First-principles data

Task: estimate the DFT (PBEsol) result for the band of the Si-O stretch of OH bonded to Si (mixed with the bend of OH bonded to Si; motion of the slab's own bonds; 4 modes per cell) at the reacting site before the step O-H* + RuCp2 → O-Ru(C5H5)* + CpH on (101) surface of α-cristobalite SiO2 with 4.9 Q³ silanols/nm² (simulation cell of 1.6 nm²).
Answer: bond length averaged over the stretching bonds 1.641 Å

Task: estimate the r2SCAN+rVV10 result for the band of the Ge-H stretch of GeH bonded to three Si (one mode per cell) at the reacting site after the step AsH3(g) → AsH2* + H* (at neighbouring atoms of two dimers in one row (bare Si and bare Ge)) on clean Si(001)-2×1 (2.4 nm² cell) (remark: the product may have lower forms).
Answer: bond length averaged over the stretching bonds 1.533 Å and axial component of the bond's Cartesian interatomic force constant 15.5 eV/Å²

Task: estimate the DFT (PBEsol) result for the band of the C-H stretch of CH3 bonded to N (the higher in wavenumber of 2 such; 2 modes per cell) at the reacting site after the step N-H* + SiMe2(NMe2)2 → N-SiMe2(NMe2)* + HNMe2 on β-Si3N4(0001) with NH2 and NH coverages of 6.0 and 6.0 nm⁻² (simulation cell of 1.5 nm²) (remark: the product may have lower forms).
Answer: bond length averaged over the stretching bonds 1.110 Å